Simulation summary

Q: What does r2SCAN ΔSCF on r2SCAN+rVV10 geometries give for a C atom (bonded to 3 H and C, and to Hf of the surface) of intact adsorbed AlMe2(OiPr) on fluorinated monoclinic HfO2(-111), with 18.3 F per nm² (coverage 0.76 per nm²) (remark: its lab check passed, but had no case like this; the surface is metastable, as it has a lower form; a bond of the surface opens)?
A: The C 1s core ionization energy (relative to the vacuum level of the surface with no adsorbate, calibrated using one experimental peak) is 292.32 eV.

Task: estimate the r2SCAN ΔSCF on r2SCAN+rVV10 geometries result for a C atom (in C5H7CuO2; bonded to 3 H and C; one of 2 alike) of the adsorbed product of the step O-H* + Cu(acac)2 → O-Cu(acac)* + Hacac on α-cristobalite SiO2(101) with 4.9 single silanols per nm² (coverage 0.61 per nm²) (remark: its lab check passed, but had no case like this; the product may have lower forms).
Answer: C 1s core ionization energy (relative to the vacuum level of the surface with no adsorbate, calibrated using one experimental peak) 290.90 eV

Task: estimate the PBEsol ΔSCF on r2SCAN+rVV10 geometries result for a C atom (in a molecule with no bond to the surface; bonded to 2 H and 2 C; one of 2 alike) of intact adsorbed butanal on hydroxylated alpha-phase Al2O3 (0001) with 15.3 × 10¹⁴ bridging OH groups per cm² (coverage 0.73 per nm²).
Answer: C 1s core ionization energy (relative to the vacuum level of the surface with no adsorbate, calibrated using one experimental peak) 289.91 eV